Simulation summary

According to r2SCAN ΔSCF, the V_Hf–V_O center in monoclinic hafnia (charge -2, on the O site with 3 Hf at 2.04 to 2.14 Å, atom: O with 2 Hf at 1.93 to 2.00 Å, 2.1 Å from the defect) (remark: such values missed their lab check) has a core-level O 1s binding-energy shift (relative to the same site in the perfect crystal) of -1.47 eV, a core-level O 1s binding-energy shift (relative to the mean over O's sites in the perfect crystal) of -1.72 eV, an initial-state part of the O 1s shift (relative to the same site in the perfect crystal) of -1.35 eV and a final-state (screening) part of the O 1s shift (relative to the same site in the perfect crystal) of -0.12 eV.
At the dielectric-dependent range-separated hybrid r2SCAN level, Se substituting for N in free-standing single-layer h-BN (remark: such values missed their lab check) shows a transition level above valence band (+1/0) of 4.32 eV, a transition level relative to the vacuum level (+1/0) of -3.52 eV, a transition level above valence band (0/-1) of 5.79 eV and a transition level relative to the vacuum level (0/-1) of -2.05 eV.
At the r2SCAN level, polar orthorhombic Hf0.5Zr0.5O2 (space group 29) with cation-site Lu at 6.25% and compensating O vacancies on 1.56% of the O sublattice ((111) film, εxx = εyy = -2%, single SQS cell (Hf15Zr15Lu2O63)) (remark: not checked against measurements) shows a lattice constant a of 5.219 Å, a lattice constant b of 5.029 Å and a lattice constant c of 5.080 Å.
According to PBEsol ΔSCF on r2SCAN+rVV10 geometries, a Cl atom (bonded to 3 Ru of the surface; one of 2 alike) of reacted SiCl4 (split into Cl2Si (on O and Ru) and 2 × Cl (on Ru)) on Ru(0001), with a quarter layer of O in hcp hollows (2×2) (coverage 0.99 per nm²) (remark: not checked against measurements; other products may be lower) has a core-level Cl 2p3/2 binding-energy shift (relative to Cl bonded to Si in gaseous SiCl4, after adding the adsorbate-free surface's work function) of -2.80 eV.
At the HISS level, the fluorine-on-oxygen substitutional defect in Ga2O3 (amorphous) (O site originally coordinated by three Ga at 1.83, 1.91 and 1.92 Å, Fermi level at the CBM, relative to ½F2 and ½O2) (remark: a learned potential made the glass; not checked against measurements; one site in one model; the ion has left its site, so it's more like an interstitial near a neutral vacancy) shows a formation energy (charge -1) of 0.09 eV.
At the r2SCAN+rVV10 level, the reaction SiH2Br2(g) → SiH2Br* + Br* (dissociative adsorption) at the two atoms of one dimer (bare Si and bare Si) on Si(001) 2x1 (rest of the surface covered with H) (computational cell spanning 2.36 nm^2) shows a Si-Si distance at the transition state (a bond that the reaction forms) of 3.12 Å, a Br-Si distance at the transition state (a bond that the reaction forms) of 2.55 Å and a Si-Br distance at the transition state (a bond that the reaction breaks) of 2.32 Å.
At the r2SCAN level, the I2 stacking fault on (0001) in a random wurtzite Zn0.833Cd0.167O alloy (solute atoms not allowed to segregate) shows an expansion normal to the fault of 0.026 Å.
According to PBE0-D3(BJ)//ωB97X-D3(BJ), e + Lu(OH)2 → OH + Lu(OH)+ + 2e (dissociative ionization, gas phase) (remark: not checked against measurements) has a thermochemical threshold energy at 0 K of 11.02 eV.
At the optB88-vdW//rev-vdW-DF2 level, the carbon-depositing step CNH* → NH* + C* on the (111) face of copper (remark: not checked against measurements) shows a reaction energy (each species adsorbed separately) of 1.94 eV.
According to RPBE ΔSCF on r2SCAN+rVV10 geometries, a C atom (in C3H9Pt; bonded to 3 H and Pt, and to Ti of the surface; one of 2 alike) of reacted Pt(MeCp)Me3 (split into C3H9Pt (on Si and Ti) and C6H7 (on Ti)) on pristine (001) facet of C54-type TiSi2 (coverage = 0.64/nm2) (remark: its lab check passed, but had no case like this; the thin slab distorts; the surface is metastable, as it has a lower form; other products may be lower) has a core-level C 1s binding energy (from the Fermi level, calibrated to one measured line) of 284.37 eV.
According to B2GP-PLYP-D3(BJ)//ωB97X-D3(BJ), the gas-phase reaction e + TaI2 → TaI + I⁺ + 2e (remark: not checked against measurements; includes a large, rough spin-orbit shift; a ground state's spin is unsure) has a thermochemical threshold energy at 0 K of 14.43 eV.
At the LAK on r2SCAN geometries level, a Zn atom (neighbours O at 1.90, 1.93, 1.99 and 2.06 Å; nearest metal Ga at 2.71 Å; 4.25 Å from the defect) at an O vacancy (charge +1; the missing O was bonded to 2 Ga and 2 Zn; nearest metals Ga at 1.9 Å, Zn at 2.4 Å, Zn at 2.4 Å, Ga at 2.7 Å and Ga at 3.5 Å) in a-InGaZnO (In:Ga:Zn = 1:3:6) (remark: not checked against measurements; a learned potential made the glass; the isotropic part lacks core polarization; this form is never the stable one in HSE06) shows an isotropic ⁶⁷Zn hyperfine coupling of 5.5 MHz, a principal ⁶⁷Zn hyperfine value (smallest in size) of 4.8 MHz, a principal ⁶⁷Zn hyperfine value (middle in size) of 5.1 MHz and a principal ⁶⁷Zn hyperfine value (largest in size) of 6.5 MHz.
At the optB88-vdW//rev-vdW-DF2 level, the reaction RuH2(PF3)3* → RuH(PF3)3* + H* on Ru/Si-terminated CsCl-type RuSi(110) (remark: this method puts whole depositions too far uphill) shows a reaction energy (each species adsorbed separately) of -0.23 eV.
According to r2SCAN+rVV10, the reaction O-H* + Ru(C6H6)(chd) → O-Ru(C6H6)(chd·H)* (Ru(C6H6)(chd) = (benzene)(1,3-cyclohexadiene)ruthenium) on methylated a-SiO2 representing SiOCH, with surface densities of 2.8 nm⁻² for Si-CH3 and 1.4 nm⁻² for OH (1.45 nm² periodic slab model) (remark: this method missed its lab check on barriers; a lower path may exist; one patch of a glass that a learned potential made; the slab may have a lower form) has an activation barrier (from the adsorbed state) of 1.02 eV and a transition-state energy (relative to the separated reactants) of 0.20 eV.
According to HSEsol, the V_Mg–H_i center in magnesium oxide [Fm-3m, #225] (lowest-energy configuration for each charge state) (remark: not checked against measurements) has a relaxation volume (charge +1, Fermi level at the valence band top) of 2.3 Å³ and a relaxation volume (charge +1, Fermi level at the conduction band bottom) of 12.4 Å³.
At the r2SCAN+rVV10 level, the band of the bend of OH bonded to Si (3 modes per cell) at the reacting site before the step O-H* + SiMe3(NMe2) → O-SiMe3* + HNMe2 on 4H-SiC(0001), with one OH on each top Si atom (1.0 nm² cell) (remark: not checked against measurements; an idealized termination) shows an infrared intensity (per cell, field normal to the surface) of 110 km/mol.
According to PBEsol ΔSCF on r2SCAN+rVV10 geometries, a C atom (bonded to 3 H and Al; one of 3 alike) of intact adsorbed AlMe3 on amorphous Si3N4 bearing 4.3 NH2 groups and 4.3 NH groups per square nanometer (coverage = 0.86/nm2) (remark: not checked against measurements; one small patch, and a learned potential made the glass; the surface is metastable, as it has a lower form) has a core-level C 1s binding-energy shift (relative to C bonded to 3 H and Al in gaseous AlMe3) of -2.47 eV.
At the HSE06 + transition-state theory with r2SCAN prefactors level, interstitial H in amorphous In-Ga-Zn oxide (In:Ga:Zn = 2:1:3) (162-atom sample no. 6) (remark: a learned potential made the glass; the activation energy is too high, to judge by measurements) shows an activation energy of the defect's diffusivity (charge +1, 100 to 400 °C) of 1.41 eV and a log10 of the diffusivity's Arrhenius prefactor in cm²/s (charge +1, 100 to 400 °C) of -1.1.
According to r2SCAN+rVV10, a twofold-coordinated N with a dangling bond (bonded to two Si) near Si3N4/GaN interfaces on polar GaN faces (4.8 Å into the amorphous Si3N4 from interface 2, the N face, (000-1), of GaN against Si3N4, total charge 0, reaction: N• + H2 → N-H + H) (remark: one path at one site in one model; not checked against measurements) has an energy of the initial state relative to the neutral dangling bond alone and H2 in the gas of 0.30 eV, an energy of the transition state relative to the neutral dangling bond alone and H2 in the gas of 0.36 eV, an energy of the final state relative to the neutral dangling bond alone and H2 in the gas of -0.12 eV and a reaction energy from separated reactants to separated products of -0.03 eV.
At the r2SCAN+rVV10 level, ZrO2 in the tetragonal P42/nmc phase (epitaxially strained to the (101) plane of the polar phase at +1% biaxial strain, in its own lowest-energy orientation) shows a volume per cation site of 33.89 Å³ and a mean in-plane stress (positive if tensile) of 2.3 GPa.
At the a mean-field microkinetic model on RPBE//rev-vdW-DF2 (worse than guessing on published processes) level, thermal ALD of Rh on Rh(111) from RhF6, then HCHO (doses: 10 Pa for 2 s then 100 Pa for 10 s, with 5 s purges) (remark: this model missed its lab check; saturation is unsure, as dense layers rebuild the surface; no growth of Rh, with solid RhF3 favoured; that may be false, as this functional puts deposition too far uphill) shows a net Rh growth per cycle (100 °C) of 0.00 atoms/nm², a net Rh growth per cycle (200 °C) of 0.00 atoms/nm² and a net Rh growth per cycle (300 °C) of 0.00 atoms/nm².
At the ωB97M-V/SMD//B3LYP-D4 with no outer waters level, aqueous [Ga(C2H3N3)(H2O)5]³⁺ (octahedral, singlet, ligand bound by 1 ring N, protonated at ring N; ligand, in any protonation state: 1,2,4-triazole) shows an intrinsic atomic orbital charge on Ga of 1.39 e, an intrinsic atomic orbital charge on the 1,2,4-triazole ligand of 0.35 e, a mean intrinsic atomic orbital charge per water ligand of 0.25 e and an intrinsic atomic orbital charge on the most positive H of 0.457 e.
According to r2SCAN, a Ga atom (neighbours O at 1.81, 1.85 and 1.90 Å; H at 1.62 Å; nearest metal Zn at 3.00 Å; 1.62 Å from the defect) at an O vacancy holding one H (charge 0; as H on metal; the missing O was bonded to 2 Ga and 1 Zn; nearest metals Zn at 1.8 Å, Ga at 1.9 Å, Ga at 2.1 Å, Zn at 3.4 Å and Ga at 3.5 Å) in non-crystalline Ga-Zn oxide of metal composition Ga:Zn = 1:1 (remark: not checked against measurements; a learned potential made the glass; this method's Ga and In couplings were 30 to 70% too small in two measured radicals; the isotropic part lacks core polarization; this form is never the stable one in HSE06) has an isotropic ⁶⁹Ga hyperfine coupling of 434 MHz, a principal ⁶⁹Ga hyperfine value (smallest in size) of 415 MHz, a principal ⁶⁹Ga hyperfine value (middle in size) of 416 MHz and a principal ⁶⁹Ga hyperfine value (largest in size) of 472 MHz.
At the harmonic transition-state theory on r2SCAN+rVV10//rev-vdW-DF2 level, CHCHCHCHC dissociation into CHCHCH and CHC on the Si-terminated (011) surface of PtSi (lattice axes b < a < c) (remark: the same calculation in rev-vdW-DF2 missed its lab check on barriers; the surface itself rearranges) shows a log10 of the forward rate constant in s⁻¹ (200 °C) of -3.3, a log10 of the forward rate constant in s⁻¹ (300 °C) of -0.3 and a log10 of the forward rate constant in s⁻¹ (400 °C) of 1.8.